Q: What does r²SCAN+rVV10 give for a metal-ferroelectric-metal stack of (111)-oriented Pca2_1 Hf0.5Zr0.5O2 and Rh(111) electrodes at zero bias (6 cation planes thick, ordered alloy, fcc Rh strained to fit the film, abrupt single-domain model, polarization counted from cubic fluorite, with 1/2 O removed and 1/2 F added for each outermost cation at its top interface, polarized toward the top interface, planes counted from the interface that the polarization points away from) (remark: not checked against measurements)?
A: The DOS at the Fermi level in cation layer 1 is 0.054 per eV per cation, the DOS at the Fermi level in cation layer 2 is 0.0032 per eV per cation, the DOS at the Fermi level in cation layer 3 is 0.00016 per eV per cation, the DOS at the Fermi level in cation layer 4 is 0.00021 per eV per cation, the DOS at the Fermi level in cation layer 5 is 0.0045 per eV per cation and the DOS at the Fermi level in cation layer 6 is 0.098 per eV per cation.

Task: estimate the PBEsol result for the band of the antisymmetric Hf-O stretch of O bonded to three Hf (the 3rd highest in wavenumber of 3 such; one mode per cell) at the reacting site before the step O-H* + (O)2HfCl2* → (O)3HfCl* + HCl (earlier: HfCl4 binds at O-H and loses Cl as HCl, then the grafted group loses Cl as HCl to another O-H; one surface proton had also moved) on (001) facet of monoclinic HfO2 hydroxylated to 7.6 bridging OH sites per nm² (A_cell = 1.1 nm²) (remark: not checked against measurements; less sure, as it couples to atoms that were held).
Answer: infrared band strength per cell for out-of-plane polarisation 0.4 km/mol